Calculated properties

PET-OMat-S (machine-learned potential) predicts that Ga substituting for Ge (next to 3 Ge and 1 Sn) in SnGeSi (P3m1) (1 in 8) has a substitution energy E<sub>sub</sub> of 0.0 eV.

DFT (LDA) predicts that the (100) surface of MnCoSi (Pnma) (5.6 Å film) (remark: doubtful: it includes the strain energy of another functional's geometry) has a surface energy per unit area of 2.8 J m-2.

DFT-PBEsol gives cubic Pt<sub>3</sub>Rh (Pm-3m, no. 221) an E<sub>form</sub> of 0.0 eV per atom.

DFT-r2SCAN gives tetragonal Nb<sub>5</sub>CN<sub>4</sub>(001) surface (I4/m, no. 87) (4.4 Å thick layer) (remark: doubtful: it includes the strain energy of another functional's geometry) a surface energy per unit area of 1.1 J m-2.

DFT-PBE gives monoclinic NbLaBa<sub>2</sub>O<sub>6</sub>(010) surface (C2/m, no. 12) (6.1 Å thick layer) an E<sub>vac</sub> − E<sub>CBM</sub> of 2.4 eV.

DFT-r2SCAN gives orthorhombic Al<sub>4</sub>GaInP<sub>6</sub> (C222, no. 21) (remark: doubtful) an average electron effective mass of 0.36 m_e.

WC gives Cu3Au-type Cu<sub>3</sub>Pt (remark: doubtful) a ⟨v<sub>F</sub>⟩ of 5.462 10⁵ m/s.

DFT-PBEsol predicts that orthorhombic Pd<sub>3</sub>Rb<sub>2</sub>Se<sub>4</sub>(010) surface (Fddd, no. 70) (5.5 Å thick layer) has a mean distance to the closest neighbouring atom of 2.618 Å, a z<sub>max</sub> − z<sub>min</sub> of the slab's atomic positions of 3.843 Å and a minimum interatomic distance of 2.365 Å.

DFT-PBEsol gives trigonal InAg(11-20) surface (P3m1, no. 156) (7.8 Å thick layer) a surface energy per unit area of 0.6 J m-2.

When GaSe (phase not stated) is measured, the electron mass is 0.5 m_e (in the basal plane, indirect-gap conduction band minimum). DFT (LDA) gives delta-GaSe an average electron effective mass of 0.10 m_e.

DFT-PBEsol gives the (10-10) surface of Na2MgSn (P63/mmc) (4.3 Å film) a mean distance to the closest neighbouring atom of 2.854 Å, a z<sub>max</sub> − z<sub>min</sub> of the slab's atomic positions of 3.030 Å and a minimum interatomic distance of 2.651 Å.

DFT-PBEsol predicts that monoclinic TiSiN<sub>2</sub>O (Cc, no. 9) has a Hill-averaged shear modulus G<sub>H</sub> of 44.34 GPa, a Hill Young's modulus E<sub>H</sub> of 117.0 GPa, a Poisson's ratio (Voigt–Reuss–Hill average) of 0.320, a polycrystalline P-wave velocity of 7.692 km s⁻¹ and a transverse sound velocity v<sub>t</sub> of the polycrystalline aggregate of 3.960 km s⁻¹.

HSE06@PBE predicts that monoclinic AlGaInN<sub>3</sub>(100) surface (P2<sub>1</sub>, no. 4) (14.7 Å thick layer) has a VBM depth below vacuum of 6.4 eV.

DFT-PBEsol predicts that RuPtPd4Bi6 (R-3) has a density of states within about 0.4 eV of the Fermi energy of 0.549 states/eV per atom and an enthalpy of mixing ΔH<sub>mix</sub> from the R-3c end members PtPd<sub>2</sub>Bi<sub>3</sub> and RuPd<sub>2</sub>Bi<sub>3</sub> of -0.189 meV per atom.

LAK predicts that cubic Sr<sub>4</sub>Se<sub>3</sub>S (Pm-3m, no. 221) has a V/N of 31 Å³ per atom.

In the lab, the (110) surface of GaP (F-43m) shows a surface energy of 1.9 J/m² (zinc-blende, (110) face). MS2 predicts that zinc-blende GaP(110) surface (F-43m, no. 216) (9.7 Å thick layer) (remark: doubtful: it includes the strain energy of another functional's geometry) has a surface energy per unit area of 0.9 J m-2.

DFT (LDA) predicts that a sheet of rhombohedral CdCl<sub>2</sub> (R-3m, no. 166) (number of layers: 4) has an energy of cleavage of 0.2 J m-2.

revPBE gives C substituting for P in BaMn2P2 (I4/mmm) (1 in 10) (remark: doubtful: it includes the strain energy of another functional's geometry) a substitution energy E<sub>sub</sub> of 1.9 eV.

DFT-PBE predicts that a neutral vacancy on the La sublattice in orthorhombic LaB<sub>4</sub>C<sub>2</sub> (Amm2, no. 38) (periodic cell with 28 atoms) has an average outward displacement of the defect's nearest neighbors of -0.016 Å and a largest host-atom relaxation distance of 0.089 Å.

DFT-PBE predicts that tetragonal MgNa<sub>4</sub>Te<sub>2</sub>Cl<sub>2</sub> (I4/mmm, no. 139) has a V/N of 26 Å³ per atom.

DFT-PBEsol gives KVSe2 (C2/c) an E<sub>form</sub> of -0.9 eV per atom.

DFT-PBE gives La2YNbO7 (Ama2) (remark: doubtful) an average electron effective mass of 1.52 m_e.

PW91 predicts that a substitutional In impurity at the Si site (next to 4 Co, 2 Pt and 2 Si) in orthorhombic PtCoSi<sub>2</sub> (Pmc2<sub>1</sub>, no. 26) (with 25% indium) has a density of states within about 0.4 eV of the Fermi energy of 0.491 states/eV per atom.

DFT-PBEsol gives rhombohedral GaB<sub>3</sub>SbP<sub>3</sub> (R3m, no. 160) (remark: doubtful: the k-mesh, or the interpolation on it, may be too coarse) a Hill-averaged shear modulus G<sub>H</sub> of 90.02 GPa, a Hill Young's modulus E<sub>H</sub> of 216.1 GPa, a Poisson's ratio (Voigt–Reuss–Hill average) of 0.201, a H<sub>V</sub> (empirical estimate) of 13.59 GPa, a polycrystalline P-wave velocity of 7.407 km s⁻¹ and a transverse sound velocity v<sub>t</sub> of the polycrystalline aggregate of 4.534 km s⁻¹.